Within r²SCAN+rVV10, Fe3GeTa2 (P63/mmc) is found to have an elongation of the equilibrium shape of 1.07, a flatness of the equilibrium shape of 1, a share of the equilibrium shape on its main form of face of 30 %, a mean surface energy of the equilibrium shape of 2.914 J/m², a formation energy of a 5 nm particle of 0.042 eV per atom and a sphericity of the equilibrium shape of 0.98. Within hybrid DFT (HSE06), Al2GeN4Zn (Pmn21) is found to have a theoretical band gap of 4.40 eV.